low-density a-InGaZnO4 (ρ = 5.53 g/cm³), In atom (bonded to 5 O at 2.06 to 2.26 Å), non-defective cell, melt-quench realization 1
functional: LAK on r2SCAN geometries
remark: such values missed their lab check, which had only other elements; a learned potential made the glass
indium-115 quadrupolar coupling C_Q: -150 MHz

gas-phase dissociative electron attachment e⁻ + Ru(allyl)Br(CO)3 → Ru(allyl)Br(CO)2⁻ + CO
functional: r2SCAN-D4//ωB97X-D3(BJ)
remark: not checked against measurements
0 K thermochemical threshold energy: -0.50 eV

gas-phase dissociation BH2Ph → BHPh + H
functional: PBE0-D3(BJ)//ωB97X-D3(BJ)
remark: not checked against measurements
dissociation energy at 0 K: 4.33 eV

the gas-phase dissociative electron attachment e⁻ + SiOCl(OH) → SiO(OH)⁻ + Cl
functional: CCSD(T)//ωB97X-D3(BJ)
remark: not checked against measurements
0 K thermochemical threshold energy: 1.89 eV